First-principles data

An antimony substitutional on silicon in beta-yttrium pyrosilicate (space group C2/m) (site fraction 1/6) was studied in GGA-PBEsol, where its a-axis lattice constant equals 6.912 Å, its unit-cell edge length b equals 9.041 Å, its length of lattice vector c equals 4.805 Å, its ⟨d⟩ from the doped site to its 4 NNs equals 1.962 Å and its ΔV/V (per-atom volumes) equals 2.567 %.

Ga4C (space group R-3m) was studied in GGA-PBE, where its a-axis lattice constant equals 7.669 Å, its length of lattice vector c equals 17.53 Å, its ρ_calc equals 4.868 g/cm³, its average nearest-neighbor distance equals 2.087 Å and its avg. NN distance (Ga) equals 2.276 Å.

An antimony substitutional on silicon (site 1 of 2) in HfZrSi2O8 (space group I-4m2) (site fraction 1/6) was studied in GGA-PBEsol, where its a-axis lattice constant equals 6.631 Å, its length of lattice vector c equals 6.153 Å, its ⟨d⟩ from the doped site to its 4 NNs equals 1.926 Å and its ΔV/V (per-atom volumes) equals 4.298 %.

As measured, AuSn2 (ε, orthorhombic, Pbca) has a density of 10.07 g/cm³. Within DFT-LDA, AuSn2 (space group Fm-3m) is found to have an a-axis lattice constant of 6.627 Å, a ρ_calc of 9.915 g/cm³, an average nearest-neighbor distance of 2.869 Å and a minimum nearest-neighbour distance of 2.869 Å.